As at the S position (AsS) (site 1 of 2) in rhombohedral KIrS$_2$ (No. 160) (1-in-14 replacement) was studied in r2SCAN+D3(BJ), where its calculated maximum bandgap in the neighbourhood of the Fermi energy equals 1.308 eV and its calculated highest occupied to lowest unoccupied eigenvalue gap equals 0.000 eV.
A neutral vacant O site (VO) (site 6 of 8) in trigonal Sn$_{12}$GeSiO$_{16}$ (No. 156) (periodic cell with 30 atoms) was studied in GW (G0W0@HSE06), where its calculated maximum bandgap in the neighbourhood of the Fermi energy equals 1.867 eV and its calculated highest occupied to lowest unoccupied eigenvalue gap equals 1.867 eV.
Within DFT (PBEsol), a neutral vacant Cl site (VCl) in tetragonal YOCl (periodic cell with 24 atoms) is found to have a calculated maximum bandgap in the neighbourhood of the Fermi energy of 3.326 eV and a calculated highest occupied to lowest unoccupied eigenvalue gap of 0.367 eV.
rhombohedral CaIn$_2$As$_2$O$_7$ (No. 155) was studied in DD-RSH-CAM+SOC, where its calculated maximum bandgap in the neighbourhood of the Fermi energy equals 5.835 eV and its calculated highest occupied to lowest unoccupied eigenvalue gap equals 5.835 eV.